We ran r2SCAN on CaSb₂O₄ (space group C2/m) and found that its crystallographic density D_x is 4.80 g/cc, its energy above the convex hull of competing phases is 2 meV/atom and its cohesive energy of the solid is 4.67 eV per atom.
We ran r²SCAN+rVV10 on TlBa2F7 (space group P21/c) and found that its crystallographic density D_x is 6.29 g/cc, its energy above the convex hull of competing phases is -29 meV/atom and its cohesive energy of the solid is 4.72 eV per atom.
We ran PBEsol on Mg4Ti2O3N3 (space group P-3m1) and found that its crystallographic density D_x is 4.15 g/cc, its energy above the convex hull of competing phases is 2 meV/atom and its total DOS at the Fermi energy is 0.12 per eV per atom.
When 1T-molybdenum disulfide (space group P3̄m1) is calculated with r²SCAN+rVV10, the crystallographic density D_x is 4.96 g/cc, the energy above the convex hull of competing phases is 293 meV/atom, the cohesive energy of the solid is 4.75 eV per atom and the total DOS at the Fermi energy is 0.36 per eV per atom. Experimentally, MoS2 (P63/mmc) has a cohesive energy of 5.18 eV per atom. Experimentally, MoS2 (molybdenite, P63/mmc) has a density of 5.06 g/cm³.
When CoBe₃Al₂ (space group P6₃/mmc) is calculated with PBEsol, the crystallographic density D_x is 3.76 g/cc, the energy above the convex hull of competing phases is 77 meV/atom and the total DOS at the Fermi energy is 0.27 per eV per atom.
We ran r2SCAN on majindeite (Mg₂Mo₃O₈) and found that its crystallographic density D_x is 5.42 g/cc, its energy above the convex hull of competing phases is -57 meV/atom and its cohesive energy of the solid is 5.74 eV per atom.
We ran r2SCAN on ZnHf2S4 (space group Pmma) (no spin) and found that its crystallographic density D_x is 6.50 g/cc, its cohesive energy of the solid is 5.21 eV per atom and its total DOS at the Fermi energy is 0.341 per eV per atom.
When ordered Ba₀.₅Sr₀.₅TiO₃ (space group P4/mmm) is calculated with r2SCAN, the crystallographic density D_x is 5.61 g/cc, the energy above the convex hull of competing phases is 5 meV/atom and the cohesive energy of the solid is 6.45 eV per atom.
We ran r2SCAN on V₆CoAl (space group Pm3̄) and found that its crystallographic density D_x is 6.30 g/cc, its energy above the convex hull of competing phases is 62 meV/atom, its cohesive energy of the solid is 4.70 eV per atom and its total DOS at the Fermi energy is 1.06 per eV per atom.
We ran r²SCAN+rVV10 on MgIn2N2 (space group R-3m) and found that its crystallographic density D_x is 6.50 g/cc, its energy above the convex hull of competing phases is 0 meV/atom and its cohesive energy of the solid is 3.74 eV per atom.
We ran r2SCAN on Zr3N2 (space group Pnma) and found that its crystallographic density D_x is 6.85 g/cc, its energy above the convex hull of competing phases is 16 meV/atom, its cohesive energy of the solid is 6.92 eV per atom and its total DOS at the Fermi energy is 0.31 per eV per atom.
When TiTaCN (space group P4/mmm) is calculated with r2SCAN, the crystallographic density D_x is 10.19 g/cc, the energy above the convex hull of competing phases is 50 meV/atom, the cohesive energy of the solid is 7.53 eV per atom and the total DOS at the Fermi energy is 0.36 per eV per atom.
When Sc4ZrP5 (space group P63/mmc) is calculated with r2SCAN, the crystallographic density D_x is 3.76 g/cc, the energy above the convex hull of competing phases is 22 meV/atom, the cohesive energy of the solid is 5.53 eV per atom and the total DOS at the Fermi energy is 0.21 per eV per atom.
When terbium orthoborate (TbBO₃) (space group R3̄c) is calculated with r2SCAN, the crystallographic density D_x is 6.00 g/cc and the energy above the convex hull of competing phases is 47 meV/atom.
When CoO2 (space group P42/mnm) is calculated with r2SCAN, the crystallographic density D_x is 5.91 g/cc, the energy above the convex hull of competing phases is -7 meV/atom, the cohesive energy of the solid is 4.59 eV per atom and the total DOS at the Fermi energy is 0.18 per eV per atom.
We ran r2SCAN on YInN2 (space group P3m1) and found that its crystallographic density D_x is 6.27 g/cc, its energy above the convex hull of competing phases is 103 meV/atom and its cohesive energy of the solid is 4.95 eV per atom.